Within rev-vdW-DF2, CH₃C(O)CHCHCHCH(a) → CH₂C(O)CHCHCHCH(a) + H(a) on the Rh(111) facet is found to have a C–H distance in the transition state, breaking bond of 1.41 Å, an abs(ν_imag) at the TS, rigid slab of 699 cm^-1, a net QTAIM charge on the adsorbate in the transition state of -0.60 e and a ZPE difference between transition state and initial state of -0.16 eV.

Within rev-vdW-DF2, the reaction Ru(EtCp)* → Ru(cyclo[C(CH2CH3)CCHCHCH])* + H* on Ru(10-15) (remark: the barrier may be far too high, as the path may not begin at the reactant's lowest pose) is found to have a C–H distance in the transition state, breaking bond of 1.54 Å, an abs(ν_imag) at the TS, rigid slab of 989 cm^-1, a net QTAIM charge on the adsorbate in the transition state of -0.11 e and a ZPE difference between transition state and initial state of -0.14 eV.

Within rev-vdW-DF2, *CHC + *O → *C2 + *OH on Ir(211) is found to have a C–H distance in the transition state, breaking bond of 1.46 Å, a forming H-O bond distance at the TS of 1.20 Å, an abs(ν_imag) at the TS, rigid slab of 1556 cm^-1, a net QTAIM charge on the adsorbate in the transition state of -1.13 e and a ZPE difference between transition state and initial state of -0.13 eV.

*CH₃CCH + *O → *CH₃CC + *OH on Mo(321) was studied in rev-vdW-DF2, where its C–H distance in the transition state, breaking bond equals 1.49 Å, its forming H-O bond distance at the TS equals 1.28 Å, its abs(ν_imag) at the TS, rigid slab equals 1680 cm^-1, its net QTAIM charge on the adsorbate in the transition state equals -2.09 e and its ZPE difference between transition state and initial state equals -0.14 eV.

the reaction CH2C(CH)C(CH2)CH2* → CH2C(CH2)C(CH)CH* + H* on Ru/Si-terminated CsCl-type RuSi(110) was studied in rev-vdW-DF2, where its C–H distance in the transition state, breaking bond equals 1.74 Å, its abs(ν_imag) at the TS, rigid slab equals 737 cm^-1, its net QTAIM charge on the adsorbate in the transition state equals -1.86 e and its ZPE difference between transition state and initial state equals -0.13 eV.

Within rev-vdW-DF2, the reaction CHCHCCHC* + O* → CCHCCHC* + OH* on Ni(111) is found to have a C–H distance in the transition state, breaking bond of 1.37 Å, a forming H-O bond distance at the TS of 1.27 Å, an abs(ν_imag) at the TS, rigid slab of 1576 cm^-1, a net QTAIM charge on the adsorbate in the transition state of -1.74 e and a ZPE difference between transition state and initial state of -0.16 eV.

Within rev-vdW-DF2, CH₃(a) → CH₂(a) + H(a) on the Cu(111) facet is found to have a C–H distance in the transition state, breaking bond of 2.09 Å, an abs(ν_imag) at the TS, rigid slab of 73 cm^-1, a net QTAIM charge on the adsorbate in the transition state of -0.55 e and a ZPE difference between transition state and initial state of -0.16 eV.

Within rev-vdW-DF2, H loss from C₂H₄* to give CH₂CH* and H* on the N-terminated (10-11) facet of epsilon-TaN is found to have a C–H distance in the transition state, breaking bond of 1.40 Å, an abs(ν_imag) at the TS, rigid slab of 602 cm^-1, a net QTAIM charge on the adsorbate in the transition state of -0.92 e and a ZPE difference between transition state and initial state of -0.11 eV.

Within rev-vdW-DF2, the loss of one H atom from adsorbed CH₃N(CH₃)CH₂C to the Al/Ni-terminated NiAl(110) surface, leaving CH₃N(CH₃)CHC* and H* is found to have a C–H distance in the transition state, breaking bond of 1.57 Å, an abs(ν_imag) at the TS, rigid slab of 888 cm^-1, a net QTAIM charge on the adsorbate in the transition state of -1.37 e and a ZPE difference between transition state and initial state of -0.16 eV.